{"compound": "bare Cu(111)", "system": "bis(ethylcyclopentadienyl)ruthenium adsorbed on a full inhibitor layer of 1,2-ethanedithiol (bound by ethanedithiol → C2H5S2* + ½ H2; 6.1 per nm²), less one molecule per cell,, 1.48 nm² cell", "method": "r²SCAN+rVV10", "remark": "the reference layer relaxed to a lower form", "closest H···S contact, H of the molecule to S of an inhibitor [Å]": 2.81, "height of the precursor Ru atom above the topmost heavy atom of the undisturbed layer [Å]": 2.1, "net Bader charge of the adsorbed molecule [e]": -0.01}